First-principles data

Compound & Symmetry & Case & Method & Remark & Substitution energy E$_{sub}$ [eV] \\
\hline
Nb$_3$B$_2$ & P4/mbm, No. 127 & N dopant on a B site, on 1 of 12 sublattice sites & SCAN+rVV10 & doubtful: it includes the strain energy of another functional's geometry & 0.8 \\
IrKS$_2$ & R3m, No. 160 & Sb dopant on a S site (site 1 of 2), on 1 of 14 sublattice sites & rVV10 & doubtful: it includes the strain energy of another functional's geometry & 2.3 \\
HgCdMg$_2$Se$_4$ & I$\bar{4}$2m, No. 121 & Bi dopant on a Hg site, on 1 of 4 sublattice sites & r2SCAN & - & 1.6 \\
MnYGe & Pnma, No. 62 & Zn dopant on a Mn site, on 1 of 8 sublattice sites & r2SCAN & doubtful: it includes the strain energy of another functional's geometry & -0.1 \\
Zn$_2$Cd$_2$S$_3$Te & R3m, No. 160 & I dopant on a Te site, on 1 of 4 sublattice sites & PET-OMat-S (machine-learned potential) & - & 0.0 \\
GaIn$_5$P$_4$Sb$_2$ & Pm, No. 6 & Al dopant on an In site (site 1 of 5), on 1 of 10 sublattice sites & LAK & doubtful: it includes the strain energy of another functional's geometry & -0.2 \\
Al$_3$Cu$_2$ & P$\bar{3}$m1, No. 164 & Ga dopant on a Cu site, on 1 of 12 sublattice sites & r2SCAN & - & 1.7 \\
YCuOSe & P4/nmm & Zn substituting for Cu, 1 in 8 & PBEsol & - & 1.2 \\
Bi$_2$In$_2$Te$_5$ & P$\bar{3}$m1, No. 164 & Zn dopant on an In site, on 1 of 8 sublattice sites & rVV10 & - & 0.0 \\
Nb$_3$TaAs$_2$P$_2$ & C2, No. 5 & Pb dopant on an As site (site 2 of 2), on 1 of 8 sublattice sites & r2SCAN+rVV10 & doubtful: it includes the strain energy of another functional's geometry & 3.6 \\
beta-TaNO & - & Hf dopant on a Ta site, on 1 of 8 sublattice sites & optB88-vdW & doubtful: it includes the strain energy of another functional's geometry & 0.0 \\
ZnV$_4$GeC$_2$ & P$\bar{6}$m2, No. 187 & S dopant on a C site, on 1 of 8 sublattice sites & r2SCAN+SOC & - & 1.2 \\
Al$_3$PSb$_2$ & P3m1, No. 156 & Si dopant on a P site (site 2 of 2), on 1 of 8 sublattice sites & LDA & doubtful: it includes the strain energy of another functional's geometry & 1.6 \\
SrPd4Si & Pmma & Y substituting for Sr, 1 in 4 & MACE-MPA-0 (machine-learned potential) & - & -0.9 \\
HfZrN2 & P-6m2 & Ti substituting for Hf, 1 in 9 & SevenNet-l3i5 (machine-learned potential) & - & 0.5 \\
Ga$_5$As$_4$Sb & Cm, No. 8 & Al dopant on a Ga site (site 2 of 5), on 1 of 15 sublattice sites & r2SCAN & doubtful & -0.3 \\
In4GaAl2N7 & Cm & Sn substituting for In (site 1 of 4), 1 in 8 & MACE-MPA-0 (machine-learned potential) & - & 0.0 \\
stannite CdCu$_2$GeTe$_4$ & - & Pt dopant on a Cu site, on 1 of 8 sublattice sites & HSE06 & doubtful: it includes the strain energy of another functional's geometry & 0.9 \\
HfTe$_3$ (hafnium tritelluride) & P2$_1$/m, No. 11 & I dopant on a Te site (site 1 of 3), on 1 of 24 sublattice sites & r2SCAN+D3(BJ) & - & -0.3 \\
ZnO (zinc oxide) & F$\bar{4}$3m, No. 216 & Ge dopant on a Zn site, on 1 of 16 sublattice sites & PBEsol & - & 1.3 \\
InGa2As3 & P1 & Pb substituting for In, 1 in 6 & LDA & doubtful: it includes the strain energy of another functional's geometry & 1.2 \\
A-type Y2O3 & P-3m1 & Nb substituting for Y, 1 in 18 & r2SCAN & - & 4.7 \\
Pt$_2$SnS$_4$Se$_2$ & P3m1, No. 156 & Sb dopant on a Sn site, on 1 of 4 sublattice sites & optB86b-vdW & doubtful: it includes the strain energy of another functional's geometry & 0.9 \\
Al$_7$GaN$_7$As & Pm, No. 6 & In dopant on an Al site (site 1 of 7), on 1 of 14 sublattice sites & HSE06 & - & 2.9 \\
Fe$_3$Te$_8$ & R$\bar{3}$, No. 148 & Mn dopant on a Fe site, on 1 of 9 sublattice sites & PBEsol & - & 0.1 \\
CdSiP2 & I-42d & Pd substituting for Cd, 1 in 10 & r2SCAN & - & 0.7 \\
CoTa$_2$ & I4/mcm, No. 140 & Na dopant on a Ta site, on 1 of 16 sublattice sites & r2SCAN & - & 3.9 \\
SnS$_2$ (tin disulfide) & C2/m, No. 12 & Bi dopant on a S site, on 1 of 24 sublattice sites & rVV10 & - & 1.3 \\
filled skutterudite Ru$_4$BaSb$_{12}$ & - & Mn dopant on a Ru site, on 1 of 8 sublattice sites & PET-OMat-S (machine-learned potential) & - & 0.6 \\
Cd$_3$Mg$_3$S$_5$Se & Pm, No. 6 & Ag dopant on a Mg site (site 3 of 3), on 1 of 6 sublattice sites & HSE06 & doubtful: it includes the strain energy of another functional's geometry & 4.1 \\
AlGa$_3$As$_2$Sb$_2$ & P1, No. 1 & Sn dopant on a Ga site (site 2 of 3), on 1 of 12 sublattice sites & MACE-MPA-0 (machine-learned potential) & - & 0.6 \\
Au$_3$Sb$_2$ & Ibam, No. 72 & As dopant on a Sb site, on 1 of 12 sublattice sites & LDA & doubtful: it includes the strain energy of another functional's geometry & 0.5 \\